First-principles data

| Formula | Space group | Case | Method | Remark | Result |
|---|---|---|---|---|---|
| orthorhombic cobalt copper indium antimonide (CoCuInSb) | Pmn21, No. 31 | arsenic-for-antimony substitution (As_Sb), 12.5% As | r2SCAN | - | electronic density of states near the Fermi level (within about 0.4 eV) 0.538 states/eV per atom |
| Li4AgCuBi2 | R3m | neutral Cu vacancy, 32-atom cell | PBE | - | electronic density of states near the Fermi level (within about 0.4 eV) 0.106 states/eV per atom |
| trigonal TiVS2Se2 | P3m1, No. 156 | chlorine-for-sulfur substitution (Cl_S) (next to 3 Ti), 12.5% Cl | PBEsol | - | electronic density of states near the Fermi level (within about 0.4 eV) 0.520 states/eV per atom; electron spin polarization in an energy window around E_F -5.60 %; total spin moment m_s of the cell 2.761 μ_B; largest local spin magnetic moment μ_spin 0.773 μ_B |
| orthorhombic lead strontium niobium oxide (PbSrNb2O6) | Cmmm, No. 65 | - | r2SCAN+rVV10 | - | electronic density of states near the Fermi level (within about 0.4 eV) 0.303 states/eV per atom |
| trigonal TaNb2CN2 | P3m1, No. 156 | - | revPBE | - | electronic density of states near the Fermi level (within about 0.4 eV) 0.396 states/eV per atom |
| trigonal TiSi2TaC4 | P3m1, No. 156 | - | r2SCAN | - | electronic density of states near the Fermi level (within about 0.4 eV) 0.216 states/eV per atom |
| orthorhombic hafnium tantalum silicide (HfTaSi) | Amm2, No. 38 | yttrium-for-hafnium substitution (Y_Hf) (next to 6 Si and 4 Ta), 25% Y | SCAN | doubtful: the average over energy may be far from the value at the Fermi level itself, and can even change the other way | electronic density of states near the Fermi level (within about 0.4 eV) 0.638 states/eV per atom |
| monoclinic ordered Hf0.5Ti0.5Si2 | P2/c, No. 13 | - | PBEsol | - | electronic density of states near the Fermi level (within about 0.4 eV) 0.338 states/eV per atom |
| trigonal Ge4SiC | P3m1, No. 156 | neutral silicon-on-germanium antisite (Si_Ge) (site 3 of 4), 24-atom cell | PBE | - | electronic density of states near the Fermi level (within about 0.4 eV) 0.111 states/eV per atom |
| rock-salt hafnium carbide | - | phosphorus-for-carbon substitution (P_C), 1 in 16 | LDA | - | electronic density of states near the Fermi level (within about 0.4 eV) 0.160 states/eV per atom |
| HfSeTe | Cm | - | r2SCAN+rVV10 | - | electronic density of states near the Fermi level (within about 0.4 eV) 0.158 states/eV per atom |
| trigonal HfZr2CN2 | P3m1, No. 156 | - | PBEsol | - | electronic density of states near the Fermi level (within about 0.4 eV) 0.279 states/eV per atom |
| lautite (CuAsS) | Pnma | neutral Cu interstitial, 24-atom cell | r2SCAN | - | electronic density of states near the Fermi level (within about 0.4 eV) 0.146 states/eV per atom |
| hexagonal niobium tungsten selenide (NbWSe4) | P-6m2, No. 187 | tantalum-for-niobium substitution (Ta_Nb), 1 in 4 | r2SCAN+rVV10 | - | electronic density of states near the Fermi level (within about 0.4 eV) 0.356 states/eV per atom |
| hexagonal tungsten vanadium sulfide (WVS4) | P-6m2, No. 187 | neutral copper interstitial (Cu_i), 24-atom cell | LDA | doubtful | electronic density of states near the Fermi level (within about 0.4 eV) 0.311 states/eV per atom |
| monoclinic GeSi4C | Cm, No. 8 | - | GFN1-xTB (tight binding) | - | electronic density of states near the Fermi level (within about 0.4 eV) 0.095 states/eV per atom |